According to DFT (r2SCAN), LaGaOS2 in Pbcm, orthorhombic has a theoretical EP at the smallest direct gap of 0.33 eV.
At the an optimally tuned hybrid with spin-orbit coupling level, Mg2ZnAs2 in P3m1 shows a theoretical bandgap energy of 1.16 eV.
At the hybrid DFT (HSE06) level, CaV2O6 (calcium metavanadate) in C2/m, monoclinic shows a largest principal value of the lattice thermal conductivity tensor at 300 K (HSE06, phonon BTE) of 5.88 W/(m K).
At the DFT (r2SCAN) level, V2GeN in P63/mmc shows a density of 6.58 g/cc, an E_compound − E_competing phases of 50 meV per atom, a cohesive energy (E_coh) of 5.31 eV/atom and a density of states at the Fermi level of 0.42 per eV per atom.
According to DFT (r2SCAN), Zr6RuO in R-3 has a redness minus yellowness (a* − b*) of -1.9.
At the DFT (r2SCAN) level, ordered Hf0.5Zr0.5C in P4/mmm, tetragonal shows a ρ(300 K) of 16.5 uOhm cm.
According to DFT (r2SCAN), the Mo7Tc (111) surface in P4/mmm, tetragonal has a γ_surf of 3.26 J m⁻².
At the DFT (r2SCAN) level, In2GeTe in I-42d shows a r2SCAN electron-phonon coupling constant λ at a doping of 0.05 holes per atom of 0.315, a r2SCAN logarithmically averaged phonon energy ħω_log at a doping of 0.05 holes per atom of 9.1 meV, an anisotropic Tc at a doping of 0.05 holes per atom (r2SCAN) of 0.0 K and a r2SCAN superconducting transition temperature at a doping of 0.05 holes per atom of 0.0 K.
According to DFT (r2SCAN), MoAl4 in Cmmm, orthorhombic has a spin polarization P of the electric current (P < 0 for minority spin) of 4 %, a min. plasma freq. over all directions of 3.59 eV, an ωp (maximum over directions) of 6.44 eV, a ρλ product of 10.7 10⁻¹⁶ Ω m², a ρ0λ along the optimal transport axis of 7.4 10⁻¹⁶ Ω m² and a ρ × λ (worst-case axis) of 19.8 10⁻¹⁶ Ω m².
According to Boltzmann equation in r2SCAN, with Hg's mass set to 112.4, Cu2HgGeTe2S2 in C2, monoclinic (temperature: 300, mass of: Hg, mass: 112.4) (remark: without scattering by electrons) has a b-axis lattice thermal conductivity at 300 K (BTE, r2SCAN) with the atomic mass of one element changed of 2.09 W/(m K) and a r²SCAN Boltzmann transport lattice thermal conductivity κ_lat along c at 300 K with an artificial mass for one element of 2.22 W/(m K).
According to r2SCAN+rVV10, the (201) surface of NaRhBi in Pnma has a γ_surf of 0.76 J m⁻².
According to r2SCAN+rVV10, the Sb3Te (001) surface in Cmcm, orthorhombic has a γ_surf of 0.37 J m⁻².